Computed values

NO adsorbates on η2-CuAl(001) with Al/Cu termination, b < c < a axis convention, 1.23 nm² of surface per periodic cell
functional: rev-vdW-DF2
remark: the surface itself rearranges
Φ at 4.1 adsorbates per nm²: 5.30 eV
average Bader charge per adsorbate at a coverage of 4.1 nm⁻²: -2.17 e